First-principles data

Formula & Space group & Functional & net magnetization [Bohr magnetons per atom] \\
\hline
Cs$_4$ZnPbBi$_2$Te$_2$ & Pccm & hybrid DFT (HSE06) & 0.00 \\